Ti₂GeO₆ in I4₁/amd by r2SCAN meta-GGA (remark: no self-trapped carrier was found) → electron self-trapping energy 0.00 eV
HfTi2O6 in C2/c by r2SCAN meta-GGA → electron self-trapping energy 0.05 eV, depth of the self-trapped electron's level 0.63 eV
Na3VO4 in Pnma by r2SCAN meta-GGA → electron self-trapping energy 1.05 eV, depth of the self-trapped electron's level 2.25 eV, self-trapping energy of an electron on a metal or metalloid 1.05 eV
NbO(AsO₄) in P4/n by r2SCAN+rVV10 → electron self-trapping energy 0.20 eV, depth of the self-trapped electron's level 1.20 eV
YZnF₅ in C2/c by r2SCAN meta-GGA → electron self-trapping energy 0.95 eV, depth of the self-trapped electron's level 4.63 eV
CaGeO₃ perovskite in Pnma by r2SCAN meta-GGA (remark: no self-trapped carrier was found) → electron self-trapping energy 0.00 eV, self-trapping energy of an electron on a metal or metalloid 0.00 eV
Cu₂ZnGeO₄ in C2/m by r2SCAN meta-GGA (remark: no self-trapped carrier was found) → electron self-trapping energy 0.00 eV
CaAl₂ThO₆ in P2₁/m by r2SCAN meta-GGA → electron self-trapping energy 0.70 eV, depth of the self-trapped electron's level 1.68 eV
TiO₂ in Fd-3m by r2SCAN meta-GGA → electron self-trapping energy 0.15 eV, depth of the self-trapped electron's level 0.74 eV, depth of the level of an electron self-trapped on Ti 0.74 eV
Ag₆Re₂O₈TeSe in P2₁ by r2SCAN meta-GGA (remark: no self-trapped carrier was found) → electron self-trapping energy 0.00 eV
BaNb₂O₆ in P-1 by r2SCAN meta-GGA → electron self-trapping energy 0.70 eV, depth of the self-trapped electron's level 1.83 eV, depth of the level of an electron self-trapped on Nb 1.83 eV
ZrMo₃O₈ in P3m1 by r2SCAN meta-GGA → electron self-trapping energy 0.06 eV, depth of the self-trapped electron's level 0.61 eV
K₂CaHgF₆ in R3 by r2SCAN meta-GGA → electron self-trapping energy 1.35 eV, depth of the self-trapped electron's level 3.35 eV, self-trapping energy of an electron on a metal or metalloid 1.35 eV
VSbO5 in C2/c by r2SCAN+rVV10 → electron self-trapping energy 0.05 eV, depth of the self-trapped electron's level 0.66 eV, self-trapping energy of an electron on a metal or metalloid 0.05 eV
BiSc₃(BO₃)₄ in R3 by r2SCAN meta-GGA → electron self-trapping energy 1.14 eV, depth of the self-trapped electron's level 2.66 eV, self-trapping energy of an electron on a metal or metalloid 1.14 eV
beta-TaON in P21/c by r2SCAN meta-GGA (remark: no self-trapped carrier was found) → electron self-trapping energy 0.00 eV
CdZn2O3 in Cmc21 by r2SCAN meta-GGA (remark: no self-trapped carrier was found) → electron self-trapping energy 0.00 eV
VF₅ in P-4 by r2SCAN+rVV10 → electron self-trapping energy 1.26 eV, depth of the self-trapped electron's level 2.76 eV, self-trapping energy of an electron on a metal or metalloid 1.26 eV
MgAl2Si10O24 in P1 by r2SCAN meta-GGA → electron self-trapping energy 1.15 eV, depth of the self-trapped electron's level 2.82 eV, depth of the level of an electron self-trapped on Mg 2.82 eV
IrVO₄ in Cmcm by r2SCAN meta-GGA (remark: no self-trapped carrier was found) → electron self-trapping energy 0.00 eV
V₂O₅ in Fdd2 by r2SCAN meta-GGA → electron self-trapping energy 0.27 eV, depth of the self-trapped electron's level 0.78 eV, depth of the level of an electron self-trapped on V 0.78 eV
Al3NbO4(PO4)2 in P2/c by r2SCAN meta-GGA → electron self-trapping energy 1.16 eV, depth of the self-trapped electron's level 2.41 eV, depth of the level of an electron self-trapped on Nb 2.41 eV
Bi₂Sb₂F₁₅ in P1 by r2SCAN+rVV10 → electron self-trapping energy 1.87 eV, depth of the self-trapped electron's level 3.59 eV, self-trapping energy of an electron on a metal or metalloid 1.87 eV
SrMgSi₄O₁₀ in P4/ncc by r2SCAN meta-GGA (remark: no self-trapped carrier was found) → electron self-trapping energy 0.00 eV
CsAlTiO₄ in Pna2₁ by r2SCAN+rVV10 → electron self-trapping energy 1.08 eV, depth of the self-trapped electron's level 2.36 eV, depth of the level of an electron self-trapped on Ti 2.36 eV